{"formula": "(110)-oriented cubic ZrIrCuAl surface", "sg": "F-43m", "case": "8.9 Å thick film", "xc": "HSEsol", "work function [eV]": 3.95}
{"formula": "trigonal ZrCl (zirconium monochloride)", "sg": "P-3m1", "case": "two-dimensional structure, 1 monolayer", "xc": "mTASK", "work function [eV]": 4.04}